DFT results

At the r2SCAN+rVV10 level, monoclinic (P21/c) HfO2 with Si on 3.12% of the cation sites and Ce on 3.12% of the cation sites (stress-free, one quasi-random Hf30SiCeO64 cell) shows an effective coordination number (ECN) of O of 3.3 and a mean bond length around O of 2.107 Å.
According to r2SCAN+rVV10, barium and tungsten co-doped tetragonal-phase ZrO2 (P42/nmc), at 3.12% and 3.12% of cation sites, respectively (σ = 0, single SQS configuration, Zr30BaWO64) has an effective coordination number (ECN) of O of 3.1 and a mean bond length around O of 2.131 Å.
At the r2SCAN+rVV10 level, Pbcn-phase Hf0.75Zr0.25O2 with Ca substituting 3.12% of the cations, compensated by O vacancies at 1.56% of O sites (σ = 0, single SQS configuration, Hf23Zr8CaO63) shows an effective coordination number (ECN) of O of 2.9 and a mean bond length around O of 2.085 Å.
At the r2SCAN+rVV10 level, (Sr,Mo)-codoped HfO2 in the non-polar Pbcn phase, with Sr on 6.25% and Mo on 6.25% of cation sites (σ = 0, single SQS configuration, Hf28Sr2Mo2O64) shows an effective coordination number (ECN) of O of 2.7 and a mean bond length around O of 2.064 Å.
According to r2SCAN+rVV10, antipolar Pbca-ZrO2 with 6.25% of the host cations replaced by aluminum and 6.25% by tantalum (epitaxially strained to the (001) plane of the polar phase at +2% biaxial strain, in its own lowest-energy orientation, single Zr28Al2Ta2O64 SQS) has an effective coordination number (ECN) of O of 3.3 and a mean bond length around O of 2.133 Å.
At the r2SCAN+rVV10 level, antipolar orthorhombic (Pbca) Hf0.5Zr0.5O2 with Ba on 3.12% of the cation sites and compensating vacancies on 1.56% of the O sites (clamped to the polar phase's (111) plane at +1% biaxial strain, in its own lowest orientation, one quasi-random Zr16Hf15BaO63 cell) shows an effective coordination number (ECN) of O of 3.3 and a mean bond length around O of 2.145 Å.
At the r2SCAN+rVV10 level, HfO2:Ba,Mo (3.12 and 3.12 cat%, respectively) in the monoclinic P21/c phase (σ = 0, single SQS configuration, Hf30BaMoO64) shows an effective coordination number (ECN) of O of 3.3 and a mean bond length around O of 2.121 Å.